DFT results

| compound | space group | functional | remark | result |
|---|---|---|---|---|
| dihafnium selenide | No. 194 | WC | - | mean density of states in a window of roughly ±0.2 eV centred on EF 0.395 states/eV per atom |
| Co1 Ga1 Ir2 | No. 123 | LDA | not the ground state | mean density of states in a window of roughly ±0.2 eV centred on EF 1.298 states/eV per atom; average vF 2.364 10⁵ m/s; DOS spin polarization near EF -39.34 %; highest spin magnetic moment among all atomic sites 0.950 Bohr magnetons |